Simulation summary

1. ordered YAl1.5In1.5N4 (R-3m, #166): PET-OMAD-S+D3(BJ) (machine-learned potential) (remark: doubtful: the cell and its end members may not have kept one structure) E_mix (ref. YIn3N4 and YAl3N4, both R-3m) 70.88 meV/atom